First-principles data

We ran r²SCAN + Boltzmann transport with a constant mean free path on InNbS$_{2}$ in P$\bar{6}$m2, #187 (cell and coordinates from the r²SCAN meta-GGA) (remark: this method missed its lab check; the bands' parts of the mean Hall coefficient nearly cancel, so unequal scattering could change even its sign) and found that its low-field ordinary Hall constant at 295 K for a field applied along the a direction (positive if hole-like) is 1.09 ×10⁻¹⁰ m³/C, its low-field ordinary Hall coeff. (295 K, B ∥ c, n-type negative) is 2.05 ×10⁻¹⁰ m³/C and its ordinary Hall effect (OHE) coefficient averaged over orientations at 295 K (weak field, negative for electrons) is 1.41 ×10⁻¹⁰ m³/C.
We ran r²SCAN with semicore states on an O atom (bonded to 3 In and 1 Zn at 2.03 to 2.36 Å) in amorphous oxide of In and Zn in the atomic ratio 5:1 (quenched, defect-free, sample ID 1) (remark: such values missed their lab check; a learned potential made the glass) and found that its electric quadrupole coupling constant C_Q of the O-17 nucleus is 2.14 MHz.
When the decomposition CH$_{2}$NH$_{2}$* → CH$_{2}$NH* + H* over Ni-terminated δ-Ni$_{2}$Si(100), indexed with b < a < c is calculated with r²SCAN+rVV10//rev-vdW-DF2 (remark: not checked against measurements), the ΔE$_{rxn}$ (species adsorbed separately) is 0.12 eV.
When Cu(acac)2 adsorbed on Al-terminated θ-CuAl2(001) precovered with 10.9 O per nm² (1.83 nm² cell, acac: acetylacetonate) is calculated with RPBE//rev-vdW-DF2 (remark: the same calculation in rev-vdW-DF2 missed its lab check on clean surfaces; the surface itself rearranges; the layer rearranges into a lower form than its reference; an adsorbed state may be short-lived; it may split as it lands), the energy of adsorption (negative = exothermic) is -1.74 eV.
When the reaction Si-C + H2 → Si-H + H-C of one molecule with one Si-C bond in amorphous silicon oxycarbide with 9% C and no H (modelled as Si42C10O64) (at one 1.92 Å bond picked as typical, with the attacked Si bonded to 2 O and 2 C, and the leaving C to 4 Si at angles of 100°, 110° and 113° to the bond, with the molecule beside it, before it reacts) is calculated with r²SCAN+rVV10 (remark: the glass is a bond-switching model), the net atomic charge on the attacked Si (Bader) is 2.99 e, the Bader charge on the leaving C atom is -2.63 e, the net atomic charge of the molecule's attacking H from Bader analysis is -0.11 e and the Bader charge on the transferred H atom is 0.06 e.
We ran ωB97M-V/SMD//B3LYP-D4 on aqueous Ge-O scission with the HF/H$_{3}$O⁺ pair as the etchant (Ge(OH)$_{3}$-OGe(OH)$_{3}$ cluster for GeO$_{2}$) (3 extra explicit H2O, [preassociated etchant] = 1 M, associative mechanism) (remark: this method missed its lab check) and found that its ΔE‡_elec(gas) contribution to ΔG‡ (25 °C) is -129.1 kJ mol⁻¹, its continuum solvation contribution to the Gibbs energy of activation at 25 °C is 74.3 kJ mol⁻¹, its ZPE contribution to ΔG‡ at 25 °C is 20.7 kJ mol⁻¹, its thermal contribution to the activation enthalpy (excluding zero-point energy) at 25 °C is -7.3 kJ mol⁻¹ and its activation entropy term −TΔS‡ at 25 °C is 74.2 kJ mol⁻¹.
We ran rev-vdW-DF2 on the band of the in-plane vibration of H bonded to three Ru (the higher in wavenumber of 2 such; 6 modes per cell) on Ru(0001), with a full layer of H in fcc hollows (1.0 nm² cell) (remark: such values missed their lab check in r2SCAN+rVV10) and found that its intensity-weighted ⟨ν̃_harm⟩ is 906 cm-1.
When the reaction Si2H6(g) → SiH3* + SiH3* (dissociative adsorption; SiH3 goes to the Si atom and SiH3 to the Sn atom) at the two atoms of one dimer (bare Si and bare Sn) on otherwise hydrogen-covered silicon (001)-(2×1) surface (slab model with a 2.36 nm² lateral cell) is calculated with HSE06-D3(BJ)//r²SCAN+rVV10 with a ωB97M-V cluster correction (remark: r2SCAN+rVV10 missed its lab check on barriers; one fragment hasn't reached its own site; other bonds change too), the ΔE‡_rev is 0.47 eV.